## Cs3RhF6 (#225)
TM results
remark: doubtful
mean electron effective mass: 1.56 m_e

## SnPt2Se6 (#12)
r2SCAN+rVV10 results
mean electron effective mass: 0.41 m_e

## Hf3Si3N8 (#5)
TASK results
mean electron effective mass: 0.68 m_e

## MgAg2SiTeSe3 (#8)
WC results
mean electron effective mass: 0.10 m_e

## MgAu2SiTe4 (#121)
DFT (r2SCAN) results
remark: doubtful: the gap is so narrow that the bands may be inverted
mean electron effective mass: 0.04 m_e

## Al5AgSeS7 (#160)
DFT-PBEsol results
mean electron effective mass: 0.25 m_e

## α-rhombohedral boron
DFT (r2SCAN) results
mean electron effective mass: 0.64 m_e
experiment: B (β-rhombohedral, R-3m): electron mass = 4.5 m_e

## Ge2H2Cl4 (#14)
DFT (LDA) results
mean electron effective mass: 1.61 m_e